Computed values

With r2SCAN+rVV10, we obtain for P63/mmc Na3P(0001) on R-3 ZnTiO3(0001) an interfacial work of separation of 2.09 J/m², a shortest interatomic distance across the interface of 2.29 Å and an interfacial dipole of -1.94 eV.
Calculations on cubic Ir (111) on a rhombohedral KNdTe2 (0001) substrate with r2SCAN+rVV10 yield a shortest interatomic distance across the interface of 3.37 Å and an interfacial dipole of 3.22 eV.
Calculations on monolayer BiOI stacked on monolayer WSi2N4 with HSE06 with r2SCAN's spin-orbit shift yield a calculated energy gap of the bottom layer of 2.73 eV and a calculated energy gap of the top layer of 2.01 eV.
Calculations on I4/mcm CsN3(112) on P-3m1 SnS2(0001) with r2SCAN+rVV10 yield an interfacial work of separation of 0.242 J/m², a shortest interatomic distance across the interface of 3.44 Å and an interfacial dipole of -0.624 eV.
Calculations on L10 MnPt (110) on a hexagonal TlInS2 (10-10) substrate with r2SCAN+rVV10 (remark: this method failed a lab check: work of separation) yield an interfacial work of separation of 1.59 J/m².
Calculations on FeMoP in Pnma, #62 with DFT (r2SCAN) yield a modulus of rigidity of 154 GPa and a Young's modulus (Y) of 390 GPa.
With r2SCAN+rVV10, we obtain for fcc Cu (111) on an orthorhombic Ca2SiO4 (100) substrate, coincidence cell 2 (remark: this method failed a lab check: work of separation) an interfacial work of separation of 0.750 J/m².
Calculations on I4/mmm Sr4As2O(001) on Pn-3m SiC2N4(100) with r2SCAN+rVV10 with HSE06 band edges yield a valence band offset of the film with respect to the substrate of 3.15 eV and a conduction band offset of the film with respect to the substrate of -0.665 eV.
With r2SCAN+rVV10 with HSE06 band edges, we obtain for tetragonal CuInSe2 (110)/chalcopyrite CuBS2 (110) a valence band offset of the film with respect to the substrate of 0.927 eV and a conduction band offset of the film with respect to the substrate of -1.07 eV.
With r2SCAN+rVV10, we obtain for CrB-type TaB (010) on an orthorhombic Te2SO7 (010) substrate a shortest interatomic distance across the interface of 2.11 Å and an interfacial dipole of -1.91 eV.
With r2SCAN+rVV10 with HSE06 band edges, we obtain for trigonal CaMg2N2 (0001)/cubic NaBr (100) a valence band offset of the film with respect to the substrate of 3.46 eV and a conduction band offset of the film with respect to the substrate of 1.43 eV.
Calculations on Td-WTe2 (001) on an orthorhombic Ca2SnO4 (010) substrate with r2SCAN+rVV10 (remark: this method failed a lab check: work of separation) yield an interfacial work of separation of 0.451 J/m².
Calculations on tetragonal Ba2Nb5O9 (001) on a tetragonal K2MgH4 (001) substrate with r2SCAN+rVV10 (remark: this method failed a lab check: work of separation) yield an interfacial work of separation of 1.68 J/m².
With r2SCAN+rVV10 with HSE06 band edges, we obtain for rhombohedral InSe (0001)/scheelite-type ZrGeO4 (001) a valence band offset of the film with respect to the substrate of 3.09 eV and a conduction band offset of the film with respect to the substrate of -1.61 eV.
Calculations on monolayer ZrSe2 stacked on monolayer WS2 with r2SCAN+rVV10 yield an areal binding energy of 15.8 meV Å⁻², an interlayer separation of 3.40 Å and an interfacial dipole of 0.0583 eV.
Calculations on bcc V (100) on a hexagonal AlN (10-10) substrate with r2SCAN+rVV10 yield a shortest interatomic distance across the interface of 2.04 Å and an interfacial dipole of 0.824 eV.
Calculations on zircon-type GdVO4 (110) on an orthorhombic Ca2SnO4 (101) substrate with r2SCAN+rVV10 yield an interfacial work of separation of 0.992 J/m², a shortest interatomic distance across the interface of 2.18 Å and an interfacial dipole of 0.347 eV.
With r2SCAN+rVV10 with HSE06 band edges, we obtain for rhombohedral InSe (0001) with a trigonal Sc2C (0001) overlayer (remark: this method failed a lab check: a barrier's change between two metals on one substrate) an n-type SBH of 0.613 eV and a p-type SBH of 0.511 eV.
With r2SCAN+rVV10, we obtain for cubic LaZn (110) on a cubic RuAl (110) substrate an interfacial work of separation of 3.29 J/m², a shortest interatomic distance across the interface of 2.60 Å and a work function of the film minus that of the substrate of -1.59 eV.
With r2SCAN+rVV10, we obtain for cubic ScPd3 (100) on a hexagonal WC (10-10) substrate an interfacial work of separation of 4.43 J/m², a shortest interatomic distance across the interface of 2.19 Å and a work function of the film minus that of the substrate of -1.39 eV.
Calculations on Fm-3m LiF(100) on Fd-3m Ge(100) with r2SCAN+rVV10 with HSE06 band edges yield a valence band offset of the film with respect to the substrate of -5.83 eV and a conduction band offset of the film with respect to the substrate of 5.35 eV.
Calculations on cubic CsH (111) on a fluorite CaF2 (111) substrate with r2SCAN+rVV10 yield an interfacial work of separation of 0.110 J/m², a shortest interatomic distance across the interface of 3.24 Å and an interfacial dipole of 0.0999 eV.
Calculations on hexagonal WN (10-10) on a rhombohedral CaCN2 (01-12) substrate with r2SCAN+rVV10 (remark: this method failed a lab check: work of separation) yield an interfacial work of separation of 0.706 J/m².
Calculations on hexagonal Re (0001) on an orthorhombic BaGeO3 (001) substrate with r2SCAN+rVV10 (remark: this method failed a lab check: work of separation) yield an interfacial work of separation of 0.973 J/m².